First-principles data

| Crystal | Symmetry | Theory | ⟨ħω_LO⟩ [meV] |
|---|---|---|---|
| Mg₃V₂O₈ | Cmce, No. 64 | r²SCAN | 81 |
| calcite-type InBO₃ | - | r2SCAN+rVV10 | 62 |
| LiAlGeSe₄ | I4̄, No. 82 | r2SCAN+rVV10 | 37 |